Compound & Space group & System & Method & Remark & Result \\
\hline
Z-phase NbCrN & - & (110) surface, 8.5 Å thick & r2SCAN & - & work function 3.71 eV \\
HfRhNiZn & I-4m2 & (100) surface, 8.1 Å film & MACE-MPA-0 (machine-learned potential) & - & surface energy 1.60 J/m² \\
MnTiO3 & Pnma & (001) surface, 10.2 Å film & PBEsol+U & not the ground state; doubtful: it includes the strain energy of another functional's geometry & surface energy 1.33 J/m² \\
LiF & Fm-3m & neutral F vacancy, 32-atom cell & PBEsol+D3 & - & net spin moment of the cell 1 μB; largest spin moment on one atom 0.136 μB \\
Ni$_4$Cu$_3$ & I4/mmm, no. 139 & (100) surface, 4.9 Å thick & PBEsol & - & net moment 0.34 μB per atom \\
wolframite-type scandium tantalate & - & - & DD-r2SCANH & - & theoretical widest gap near the Fermi level 6.627 eV; theoretical gap between filled and empty levels 6.627 eV \\
Pt$_3$Ir$_2$Al & Cmmm, no. 65 & - & N12 & - & theoretical band gap 0.00 eV \\
K$_2$CoS$_2$ & Ibam, no. 72 & - & HSE06 & not the ground state & theoretical widest gap near the Fermi level 2.701 eV; theoretical gap between filled and empty levels 2.701 eV; largest spin moment on one atom 2.586 μB \\
Sc$_6$Zn$_6$Sn$_2$Si & C2/m, no. 12 & - & r2SCAN & - & volume 18.5 Å³ per atom \\
Hg$_2$Zn$_5$Te$_7$ & R3m, no. 160 & neutral Hg vacancy (V$_\text{Hg}$) (site 1 of 2), pure-element reservoirs, 42-atom supercell & r2SCAN & - & defect formation energy 1.30 eV \\
cubic KTO & - & Y substitutional on Ta (Y$_\text{Ta}$), 1/7 substitution & HSE06 & doubtful: it includes the strain energy of another functional's geometry & substitution energy 4.88 eV \\
Mg2MnI3Br3 & P1 & - & r2SCAN+rVV10 & - & volume 30.7 Å³ per atom \\